DFT results

Compound; Symmetry; Case; Method; Remark; Result
SiO₂ (amorphous, OH-terminated, rearranged) with F substituted for OH at an areal density of 4.1 nm⁻²; -; 1.45 nm² cell; rev-vdW-DF2//r²SCAN+rVV10; "a rebuilt layer, which a real surface needn't reach; one patch of a glass that a learned potential made"; shift of the vacuum level from the unmodified surface, relative to the potential deep in the slab 0.92 eV
gaseous BHI⁺; -; singlet, cation of: hydridoiodoboron; ωB97X-D3(BJ); -; zero-point energy 0.313 eV
germanium (Ge); Fd-3m, no. 227; Ge on an interstitial site at the Shockley partial with a 90° angle between Burgers vector and dislocation line, Burgers vector 1/6⟨112⟩, line along ⟨110⟩, glide plane (111), core structure: glide set, with the double-period reconstruction, one defect per 16.1 Å of line; HSE06 on r²SCAN geometries; "the same calculation in r2SCAN missed its lab check in Si; an electronic state is unsure"; "Eb to the dislocation (Eb > 0 attractive), EF − E_VBM = 0.04 eV 1.47 eV; Eb to the dislocation (Eb > 0 attractive), EF − E_VBM = 0.61 eV 2.28 eV"
bare Rh(111); -; "Cl atom (in AlCl2; bonded to Al, and to Rh of the surface) of the adsorbed product of the step AlCl3 → AlCl2* + Cl*, coverage 1.01 per nm²"; r²SCAN on r²SCAN+rVV10 geometries; the product may have lower forms; "ground-state QTAIM charge of Cl -0.67 e; q_Bader(Cl) with the core hole (hole charge included) -0.08 e; change in adsorbate Bader electron population from the ground state to the core-hole state (overestimates electron transfer) 0.56"
freestanding (101)-oriented tetragonal Hf₀.₅Zr₀.₅O₂ (P42/nmc) thin film with a thickness of 8 cation layers; -; indexed on a 3.6 × 3.6 × 5.2 Å cell, Hf and Zr in alternate planes, in-plane lattice relaxed, with areas as cut, bare; r²SCAN+rVV10; not checked against measurements; "average bond length of 3-fold coordinated O at the surface with the higher vacuum level 2.19 Å; ⟨q_Bader⟩ of O bound to 3 cations at the higher-E_vac surface -1.34 e; average bond length of 4-fold coordinated O at the surface with the higher vacuum level 2.19 Å; ⟨q_Bader⟩ of O bound to 4 cations at the higher-E_vac surface -1.34 e"
gaseous SbMe2(OH); -; -; PBE0-D3(BJ); -; "Sb-C bond length (central atom to ligand) 2.143 Å; Sb-O bond length (central atom to ligand) 1.982 Å; intrinsic atomic orbital (IAO) charge of the central Sb atom 0.99 e; q_Bader(Sb), central atom 1.34 e"
ZrO2; Pca21; W on Zr's site; DD-RSH-CAM; a further charge may be stable; highest stable charge state 2 e
zinc oxide (ZnO); -; O vacancy (V(O)), in its lowest form at each charge; DD-r²SCAN; not checked against measurements; "lowest eigenvalue of the elastic dipole tensor in charge state 0 (positive for lattice expansion) -8.5 eV; P2 (q = 0), elastic dipole tensor eigenvalue with P1 ≤ P2 ≤ P3 (positive for expansion) -8.5 eV; highest principal component of the elastic dipole tensor, P_max (charge state 0, positive for expansion of the host) -8.0 eV"
a-HfO₂ (6.7 OH/nm²); -; "reaction C3H7Cl2Si* + H2O → C3H8Cl2OSi + H* at a full inhibitor layer of trichloro(propyl)silane (bound by Si(nPr)Cl3 + H* → SiC3H7Cl2* + HCl; 2.5 per nm²), 1.19 nm² cell"; rev-vdW-DF2//r²SCAN+rVV10; "r2SCAN+rVV10 missed its lab check on layers' densities and losses; one patch of a glass that a learned potential made; other bonds change too"; "reaction energy to the adsorbed products, relative to the separated reactants 0.49 eV; reaction energy from the separated reactants to the separated products 0.85 eV; product desorption energy 0.36 eV"
gaseous Ge(SH); -; name: (sulfanyl)germanium; r²SCAN-D4//ωB97X-D3(BJ); not checked against measurements; "vertical IP 7.53 eV; adiabatic ionization energy 7.48 eV; vertical electron affinity (VEA) 0.90 eV; adiabatic electron affinity 1.06 eV; anion VDE 1.19 eV"
La3Ta2N6; I4/mmm; r2SCAN structure; PBEsol + Boltzmann transport with a constant mean free path; "the same calculation in r2SCAN missed its lab check; so anisotropic that a polycrystal's value can lie far from the mean"; "1/(e·abs(mean RH)) at 295 K 0.297 ×10²² cm⁻³; μ_Hall/ℓ (T = 295 K, MFP ℓ in nm) 5.89 cm²/Vs"
amorphous In-Ga-Zn-O (In:Ga:Zn = 4:2:3); -; In atom (bonded to 6 O at 2.08 to 2.26 Å), defect-free, quenched sample 4; LAK on r²SCAN geometries; "such values missed their lab check, which had only other elements; a learned potential made the glass"; QCC C_Q for In-115 -153 MHz
pristine Co(0001); -; F atom (bonded to 3 Co of the surface) of the adsorbed product of the step MoF6 → MoF5* + F*, coverage 1.19 per nm²; PBEsol ΔSCF on r²SCAN+rVV10 geometries; "its lab check passed, but had no case like this; the product may have lower forms"; Fermi-referenced F 1s XPS binding energy calibrated to a single measured peak 683.80 eV
loss of one N(CH₃)₂ ligand from Al(N(CH₃)₂)2F* to form Al(N(CH₃)₂)F* and N(CH₃)₂* on aluminum-terminated RuAl(100); -; -; optB88-vdW//rev-vdW-DF2; this method puts whole depositions too far uphill; ΔE_rxn (species adsorbed separately) 1.06 eV
beta-silicon nitride; P6₃/m, no. 176; Al at the Si position (Al(Si)), charge -1, no free-carrier scattering, 1e20 defects/cm³; PBEsol (partly with r²SCAN force constants) + T-matrix and Boltzmann transport; "the same calculation in r2SCAN missed its lab check on dopants that give free carriers; the defect's scattering is probably a little low; this method makes the pure crystal's conductivity far too high"; "lattice thermal conductivity perpendicular to the c axis at 300 K 94.4 W/(m K); lattice thermal conductivity along the c axis at 300 K 202 W/(m K)"
gaseous ReBr5⁻; -; quartet, anion of: rhenium pentabromide; ωB97X-D3(BJ); -; "length of the shortest bond between central Re and ligand Br 2.378 Å; longest center-to-ligand Re–Br distance 2.463 Å; smallest bromine–rhenium–bromine angle 89 degrees; max. bond angle Br-Re-Br 163 degrees"
an O vacancy holding one H in amorphous InGaZnO4 of low density (4.75 g/cm³); -; charge -1, with H bonded to Zn at 1.69 Å, In at 1.84 Å, and 2.84 Å from the nearest O; r2SCAN meta-GGA; "a learned potential made the glass; this method's wavenumbers just missed their lab check"; "highest hydrogen mode frequency, harmonic 1633 cm⁻¹; Bader net charge on hydrogen -0.43 e"
the product complex of the gas-phase ligand exchange WF6 + Al(CH3)3 → W(CH3)F5 + Al(CH3)2F; -; singlet; PW6B95-D3(BJ)//ωB97X-D3(BJ); not checked against measurements; relative enthalpy ΔH at 298 K (isolated reactants taken as zero) -146.9 kJ mol⁻¹
dissociative electron attachment to gas-phase Ta(NH₂)₃ producing Ta(NH₂)₂⁻ and NH₂; -; -; r²SCAN-D4//ωB97X-D3(BJ); not checked against measurements; thermochemical threshold Eth(0 K) 3.99 eV
rutile TiO₂ with 2 Ti replaced by Al and 1 oxygen vacancy in a supercell of 8 formula units; -; lowest arrangement found, (100) film clamped to the lattice of RuO2, space group P1; r²SCAN+rVV10; "not checked against measurements; functionals give different space groups"; "normalised weight w_O at the valence band edge 0.98; fraction of Ti character at the bottom of the conduction band 0.91; fraction of O character at the bottom of the conduction band 0.09"
interstitial H in a stack of monoclinic HfO₂(010) sandwiched between TiN(001) electrodes; -; 10.4 Å from the electrode's outer plane at interface 2, in the monoclinic HfO2, 9.4×10¹³ per cm²; LAK; "one site in one model; only one void was searched; not checked against measurements"; E_form (EF = electrode Fermi level, μ referenced to molecular H₂) 0.90 eV
amorphous In-Ga-Zn oxide (In:Ga:Zn = 2:3:1); -; "O atom (neighbours Ga at 1.87 Å (which has 4 O), In at 2.09 Å (4 O), In at 2.14 Å (5 O); 2.57 Å from the defect) at an O vacancy holding one H (charge 0; as H on metal; the missing O was bonded to 2 In, 1 Ga and 1 Zn; nearest metals In at 1.9 Å, In at 2.0 Å, In at 2.6 Å, In at 2.8 Å and Ga at 3.4 Å)"; LAK on r²SCAN geometries; "a learned potential made the glass; this form is never the stable one in HSE06"; "Ns↑ − Ns↓ in the atom's PAW sphere 0.007 electrons; atomic p spin population (PAW sphere) 0.074 electrons"
CH₂CNCH₂* fragmentation step giving CH₂N* + CH₂C* on a θ-CuAl₂(001) slab terminated by Al; -; -; harmonic transition-state theory on r²SCAN+rVV10//rev-vdW-DF2; "the same calculation in rev-vdW-DF2 missed its lab check on barriers; the barrier may be too low, as DFT didn't follow the whole path"; log₁₀(k_−1/s⁻¹), reverse step, per site with θ = 1 for each reacting adsorbate, T = 300 °C 1.2
indium gallium oxide (amorphous, 1 In per 5 Ga); -; "O atom (neighbours Ga at 1.90 Å (which has 5 O), In at 2.12 Å (5 O), In at 2.13 Å (6 O); 2.76 Å from the defect) at an O vacancy holding one H (charge +1; as H on metal; the missing O was bonded to 1 In and 2 Ga; nearest metals Ga at 1.8 Å, In at 2.2 Å, Ga at 2.3 Å, Ga at 3.4 Å and Ga at 3.7 Å)"; r2SCAN meta-GGA; "not checked against measurements; a learned potential made the glass; without the cell's charged background, about 0.2 eV higher per unit of positive charge; with the core hole its sign may differ"; "initial-state chemical shift of the O 1s binding energy from its mean in the defect-free film -0.15 eV; O 1s binding energy shift in the initial-state approximation, relative to the same atom without the defect -0.52 eV"
gallium arsenide (GaAs); F-43m, no. 216; hydrogen interstitial at the Ga-core 90-degree Shockley partial, Burgers vector 1/6⟨112⟩, line along ⟨110⟩, glide plane (111), core structure: glide set, with the double-period reconstruction, one defect per 16.0 Å of line; dielectric-dependent r²SCAN hybrid on r²SCAN geometries; "the same calculation in r2SCAN missed its lab check in Si; includes the potential of a charged line, which depends on the cell"; Eb to the dislocation (q = +1, Eb > 0 attractive) 1.59 eV
amorphous WO3 with 4.1 OH per nm² (a model of tungsten's native oxide); -; reaction MoF6 → MoF5* + F*, 1.46 nm² cell; HSE06-D3(BJ)//r²SCAN+rVV10; "r2SCAN+rVV10 missed its lab check on barriers; from a constrained structure, not a true saddle; one patch of a glass that a learned potential made"; ETS relative to the separated reactants -0.61 eV
Zn-Si co-doped wurtzite AlN with 16.7% Zn and 16.7% Si on the cation sites; -; (0001) film at +2% biaxial strain, one quasi-random Al32Zn8Si8N48 cell, single domain; DFT (PBEsol); the same calculation in r2SCAN+rVV10 missed its lab check; effective thin-film piezoelectric coefficient d33,f (substrate-clamped, along the surface normal) 5.28 pm/V
*CH₂CHCCH₂ + *O → *CH₂CCHCH + *OH on Ir(111); -; -; harmonic transition-state theory on RPBE//rev-vdW-DF2; -; "log10 of the forward rate coefficient in s⁻¹ per surface site at 200 °C, for unit coverages of the reactants -0.9; log10 of the forward rate coefficient in s⁻¹ per surface site at 300 °C, for unit coverages of the reactants 1.6; log10 of the forward rate coefficient in s⁻¹ per surface site at 400 °C, for unit coverages of the reactants 3.4; log₁₀(k_−1/s⁻¹), reverse step, per site with θ = 1 for each reacting adsorbate, T = 300 °C 4.0"
the reaction Ru(Cp)* + H* → Ru* + CpH* on Ru(10-11); -; -; RPBE//rev-vdW-DF2; "the path may rise further; only an estimate, as no saddle converged"; Ea relative to separately adsorbed reactants 2.79 eV
homogeneous gas-phase protolytic reaction between SiCl₄ and CH₃CH(CH₃)OH producing SiCl₃OCH(CH₃)₂ and HCl; -; -; PW6B95-D3(BJ)//ωB97X-D3(BJ); "the same calculation in ωB97M-V missed its lab check on activation energies; part of the path wasn't followed, so the barrier may be higher"; enthalpy of the singlet transition state relative to the separated reactants at 298 K 54.4 kJ mol⁻¹
amorphous Al2O3 with 7.2 OH per nm²; -; reaction SiMe2(nOct)(NMe2) → SiMe2(nOct)* + NMe2* (SiMe2(nOct)(NMe2) = (dimethylamino)dimethyl(octyl)silane), 2.22 nm² cell, gas at 10 Pa; transition-state theory on ωB97M-V//r²SCAN+rVV10; "r2SCAN+rVV10 missed its lab check on sticking probabilities; a lower path may exist; crowded by its periodic images; one patch of a glass that a learned potential made; other bonds change too; the product can fall back, so it assumes a further step that takes 1 s; the slab has a lower form; with estimated vibrations"; "base-10 logarithm of the per-site net rate in s⁻¹ at 150 °C, assuming no competing reactions -15.5; base-10 logarithm of the per-site net rate in s⁻¹ at 250 °C, assuming no competing reactions -12.7; base-10 logarithm of the per-site net rate in s⁻¹ at 350 °C, assuming no competing reactions -13.6; base-10 logarithm of the per-site net rate in s⁻¹ at 450 °C, assuming no competing reactions -14.3"
one Rh adatom on O/W(110) (θ_O = 0.5 ML, 2×1 order, O in threefold hollows); -; -; r²SCAN+rVV10; "this method missed its lab check on metal adatoms; one such structure, met by chance"; E_ads (free-atom reference) after it has entered or rearranged the surface -5.444 eV